First-principles data

DFT-r2SCAN predicts that SrMg3PbN4 (space group Cm, No. 8) has an elastic Debye temperature θ_D of 374.4 K.